At the LC-ωPBE-D3(BJ)/SMD//B3LYP-D4 level, aqueous-phase Si–H scission by OH⁻ in the Si(SiH3)(OH)2-H cluster model of Si (3 additional explicit water molecules, 1 M etchant, associative mechanism) (remark: this method missed its lab check; the change with temperature is unreliable) shows a log10 of the Eyring rate constant per bond (s⁻¹) at 80 °C and 1 M etchant of 5.0. At the ωB97M-V/C-PCM//B3LYP-D4 level, the breaking of the silicon-silicon bond in SiHF2-SiH3 (a molecular model of silicon) by liquid water (associative route in pure H₂O, 3 explicit waters in addition to the reactants) (remark: this method missed its lab check; the change with temperature is unreliable) shows a log10(k_Eyring/s⁻¹) per bond at 80 °C in pure water of -2.8 and a log10(k_Eyring/s⁻¹) per bond at 160 °C in pure water of -1.4. At the LC-ωPBE-D3(BJ)/SMD//B3LYP-D4 level, the aqueous cleavage of the B-O bond of [B(OH)2(OOH)-OH]⁻ by H2O2 (keeping its O-O bond) (with 3 extra water molecules treated explicitly, 1 mol L⁻¹ etchant, via a dissociative pathway) (remark: this method missed its lab check; the change with temperature is unreliable) shows a log10 of the Eyring rate constant per bond (s⁻¹) at 80 °C and 1 M etchant of 0.3. According to ωB97M-V/C-PCM//B3LYP-D4, the aqueous cleavage of the Si-Ge bond of SiH2(OH)-Ge(GeH3)3 (a cluster model of SiGe) by F⁻ (3 further explicit waters, etchant at 1 mol/L, associative path) (remark: this method missed its lab check; the change with temperature is unreliable; ωB97M-V's barriers for Ge and SiGe are far above those from measured etch rates) has a log10 of the Eyring rate constant per bond (s⁻¹) at 80 °C and 1 M etchant of 5.7. At the LC-ωPBE-D3(BJ)/SMD//B3LYP-D4 level, aqueous-phase, H2PO4⁻-mediated Si–N hydrolysis of the SiN_x cluster model Si(NH2)3-N(SiH3)2 (3 additional explicit water molecules, 1 M etchant, associative mechanism) (remark: this method missed its lab check; the change with temperature is unreliable; probably overstates the barrier, as another protonated group would leave first; a lower path may exist; ωB97M-V's Si-N barriers are far below those from measured etch rates) shows a log10 of the Eyring rate constant per bond (s⁻¹) at 80 °C and 1 M etchant of -6.6 and a log10 of the Eyring rate constant per bond (s⁻¹) at 160 °C and 1 M etchant of -2.7. At the ωB97M-V/C-PCM//B3LYP-D4 level, the aqueous cleavage of the Ge-H bond of GeH(GeH3)2-H (a cluster model of germanium) by H3PO4 (3 further explicit waters, etchant at 1 mol/L, direct path with no adduct) (remark: this method missed its lab check; the change with temperature is unreliable; ωB97M-V's barriers for Ge and SiGe are far above those from measured etch rates) shows a log10 of the Eyring rate constant per bond (s⁻¹) at 80 °C and 1 M etchant of -12.6 and a log10 of the Eyring rate constant per bond (s⁻¹) at 160 °C and 1 M etchant of -9.7. At the LC-ωPBE-D3(BJ)/SMD//B3LYP-D4 level, Si-Si oxidation by H2O2(aq) at SiH2-Si (edge of H-passivated Si10 cage, Si(100) cluster model) (stepwise oxidation mechanism, 3 additional explicit waters, etchant concentration 1 mol/L) (remark: this method missed its lab check; the change with temperature is unreliable; a lower path may exist) shows a log10 of the Eyring rate constant per bond (s⁻¹) at 80 °C and 1 M etchant of -10.8. According to PBE0-D3(BJ)/SMD//B3LYP-D4, the breaking of the Ta-O bond in a cluster model of Ta2O5, TaO(OH)2-OTaO(OH)2, on reaction with H2SO4 in the aqueous phase (reactants plus 3 explicit H2O, preformed etchant complex conc. 1 M, incoming group attaches to the metal first) (remark: this method missed its lab check; the change with temperature is unreliable; the metal has fewer neighbors than in many solids, so may react far more easily than its film; the metal may hold too few waters; ωB97M-V's barriers on metals are below measured ones; forms with a further bridge, which can be much lower, were left out) has a log10 of the per-bond transition state theory rate in s⁻¹ at 80 °C with 1 M preformed etchant complex of 4.8 and a log10 of the per-bond transition state theory rate in s⁻¹ at 160 °C with 1 M preformed etchant complex of 6.3. According to ωB97M-V/C-PCM//B3LYP-D4, the aqueous cleavage of the Si-N bond of Si(NH2)3-NH2 (a cluster model of silicon nitride) by HF with H3O⁺ (3 further explicit waters, etchant at 1 mol/L, its parts already together, associative path) (remark: this method missed its lab check; the change with temperature is unreliable; ωB97M-V's Si-N barriers are far below those from measured etch rates) has a log10 of the per-bond transition state theory rate in s⁻¹ at 80 °C with 1 M preformed etchant complex of 7.8. According to LC-ωPBE-D3(BJ)/SMD//B3LYP-D4, the reaction of the H2PO4⁻ anion with Hf(OH)3–OHf(OH)3 (model compound for HfO2) that cleaves the Hf–O linkage in water (3 extra explicit H2O, [etchant] = 1 M, incoming ligand coordinates to the metal first) (remark: this method missed its lab check; the change with temperature is unreliable; the metal has fewer neighbors than in many solids, so may react far more easily than its film; the metal may hold too few waters; ωB97M-V's barriers on metals are below measured ones; forms with a further bridge, which can be much lower, were left out) has a log10 of the Eyring rate constant per bond (s⁻¹) at 80 °C and 1 M etchant of 2.1 and a log10 of the Eyring rate constant per bond (s⁻¹) at 160 °C and 1 M etchant of 3.8. At the ωB97M-V/C-PCM//B3LYP-D4 level, the breaking of the Si-O bond in a cluster model of SiO2, Si(OSiH3)3-OH, on reaction with H3PO4 in the aqueous phase (3 additional explicit water molecules, 1 M etchant, associative mechanism) (remark: this method missed its lab check; the change with temperature is unreliable) shows a log10 of the Eyring rate constant per bond (s⁻¹) at 80 °C and 1 M etchant of 0.6 and a log10 of the Eyring rate constant per bond (s⁻¹) at 160 °C and 1 M etchant of 0.6. At the LC-ωPBE-D3(BJ)/SMD//B3LYP-D4 level, the breaking of the In-N bond in a cluster model of InN, InCl2(H2O)-NH2, on reaction with H3PO4 in the aqueous phase (3 extra explicit H2O, [etchant] = 1 M, incoming ligand coordinates to the metal first) (remark: this method missed its lab check; the change with temperature is unreliable; the metal has fewer neighbors than in many solids, so may react far more easily than its film; the metal may hold too few waters; ωB97M-V's barriers on metals are below measured ones) shows a log10 of the Eyring rate constant per bond (s⁻¹) at 80 °C and 1 M etchant of 2.6 and a log10 of the Eyring rate constant per bond (s⁻¹) at 160 °C and 1 M etchant of 4.5. At the DLPNO-CCSD(T)/CBS//B3LYP-D4 plus ωB97M-V/SMD solvation level, the aqueous cleavage of the Si-Cl bond of Si(OH)3-Cl by HF (3 further explicit waters, etchant at 1 mol/L, direct path with no adduct) (remark: this method missed its lab check; the change with temperature is unreliable) shows a log10 of the Eyring rate constant per bond (s⁻¹) at 80 °C and 1 M etchant of 3.5. According to ωB97M-V/C-PCM//B3LYP-D4, Y–O bond cleavage in YCl2(H2O)-OY(OH)2(H2O) (a cluster model of Y2O3) by H2O2 in aqueous solution with the reagent's O–O bond left intact (3 extra explicit H2O, [etchant] = 1 M, incoming ligand coordinates to the metal first) (remark: this method missed its lab check; the change with temperature is unreliable; the metal has fewer neighbors than in many solids, so may react far more easily than its film; the metal may hold too few waters; ωB97M-V's barriers on metals are below measured ones; forms with a further bridge, which can be much lower, were left out) has a log10 of the Eyring rate constant per bond (s⁻¹) at 80 °C and 1 M etchant of 4.4. According to PBE0-D3(BJ)/SMD//B3LYP-D4, the aqueous cleavage of the Al-O bond of Al(OH)2(H2O)-OSi(OH)3 (a cluster model of a silicate of Al) by acid hydrolysis with H3O⁺ (3 extra explicit H2O, [etchant] = 1 M, hydrolysis pathway) (remark: this method missed its lab check; the change with temperature is unreliable; the metal has fewer neighbors than in many solids, so may react far more easily than its film; the metal may hold too few waters; ωB97M-V's barriers on metals are below measured ones; forms with a further bridge, which can be much lower, were left out) has a log10 of the Eyring rate constant per bond (s⁻¹) at 80 °C and 1 M etchant of 7.7 and a log10 of the Eyring rate constant per bond (s⁻¹) at 160 °C and 1 M etchant of 7.2. At the ωB97M-V/C-PCM//B3LYP-D4 level, the aqueous Si(SiH3)3–Cl + H3O⁺ acid hydrolysis reaction (Si–Cl cleavage, cluster model of Si following a halogen etch) (3 additional explicit water molecules, 1 M etchant, associative mechanism) (remark: this method missed its lab check; the change with temperature is unreliable; probably too high, as the hydronium must stay beside the bond) shows a log10 of the Eyring rate constant per bond (s⁻¹) at 80 °C and 1 M etchant of -2.8 and a log10 of the Eyring rate constant per bond (s⁻¹) at 160 °C and 1 M etchant of -1.9. At the LC-ωPBE-D3(BJ)/SMD//B3LYP-D4 level, the aqueous cleavage of the Ge-O bond of GeH2(GeH3)-OH (a cluster model of germanium) by HF with H3O⁺ (explicit solvation by 3 extra waters, 1 molar etchant in preassociated form, associative channel) (remark: this method missed its lab check; the change with temperature is unreliable; rough, as its top isn't a saddle) shows a log10 of the per-bond transition state theory rate in s⁻¹ at 80 °C with 1 M preformed etchant complex of 9.0. According to ωB97M-V/C-PCM//B3LYP-D4, the Si–N bond-breaking reaction of Si(NH2)3-N(SiH3)2 (a cluster representing silicon nitride) with HF and HCl in water (explicit solvation by 3 extra waters, 1 molar etchant in preassociated form, associative channel) (remark: this method missed its lab check; the change with temperature is unreliable; probably overstates the barrier, as another protonated group would leave first; ωB97M-V's Si-N barriers are far below those from measured etch rates) has a log10 of the per-bond transition state theory rate in s⁻¹ at 80 °C with 1 M preformed etchant complex of -0.8. According to PBE0-D3(BJ)/SMD//B3LYP-D4, the reaction of the OH⁻ anion with Ge(OH)2F–SiH3 (model compound for SiGe) that cleaves the Ge–Si linkage in water (3 additional explicit water molecules, 1 M etchant, associative mechanism) (remark: this method missed its lab check; the change with temperature is unreliable; ωB97M-V's barriers for Ge and SiGe are far above those from measured etch rates) has a log10 of the Eyring rate constant per bond (s⁻¹) at 80 °C and 1 M etchant of -3.0. At the ωB97M-V/C-PCM//B3LYP-D4 level, the aqueous cleavage of the Si-Sn bond of Si(OH)3-SnH3 (a cluster model of SiGeSn) by OH⁻ (3 further explicit waters, etchant at 1 mol/L, associative path) (remark: this method missed its lab check; the change with temperature is unreliable) shows a log10 of the Eyring rate constant per bond (s⁻¹) at 80 °C and 1 M etchant of 5.3. According to ωB97M-V/C-PCM//B3LYP-D4, water-induced In–As bond scission in aqueous In(OH)2(H2O)-AsH2 (a molecular model of InAs) (hydrolysis in pure water, 3 additional explicit water molecules) (remark: this method missed its lab check; the change with temperature is unreliable; the metal has fewer neighbors than in many solids, so may react far more easily than its film; the metal may hold too few waters; ωB97M-V's barriers on metals are below measured ones) has a log10(k_Eyring/s⁻¹) per bond at 80 °C in pure water of -4.0 and a log10(k_Eyring/s⁻¹) per bond at 160 °C in pure water of -2.6. At the ωB97M-V/C-PCM//B3LYP-D4 level, the aqueous oxidation of the Si-Si bond of SiH2-SiH2 in the ring SiH2(SiH2)3 (a cluster model of amorphous silicon) by peracetic acid (3 further explicit waters, etchant at 1 mol/L, multistep oxidation) (remark: this method missed its lab check; the change with temperature is unreliable) shows a log10 of the Eyring rate constant per bond (s⁻¹) at 80 °C and 1 M etchant of -4.2. According to ωB97M-V/C-PCM//B3LYP-D4, the attack of HF2⁻ on Si(OH)3-OGa(OH)2(H2O) (a cluster representing gallium silicate) that breaks the Si–O bond in water (3 additional explicit water molecules, 1 M etchant, associative mechanism) (remark: this method missed its lab check; the change with temperature is unreliable; the metal has fewer neighbors than in many solids, so may react far more easily than its film; the metal may hold too few waters; forms with a further bridge, which can be much lower, were left out) has a log10 of the Eyring rate constant per bond (s⁻¹) at 80 °C and 1 M etchant of 6.8. According to DLPNO-CCSD(T)/CBS//B3LYP-D4 plus ωB97M-V/SMD solvation, the aqueous cleavage of the Si-N bond of Si(NH2)2F-NHSiH3 (a cluster model of silicon nitride) by acid hydrolysis with H3O⁺ (3 further explicit waters, etchant at 1 mol/L, associative path) (remark: this method missed its lab check; the change with temperature is unreliable; probably overstates the barrier, as another protonated group would leave first; ωB97M-V's Si-N barriers are far below those from measured etch rates) has a log10 of the Eyring rate constant per bond (s⁻¹) at 80 °C and 1 M etchant of 6.1 and a log10 of the Eyring rate constant per bond (s⁻¹) at 160 °C and 1 M etchant of 7.0.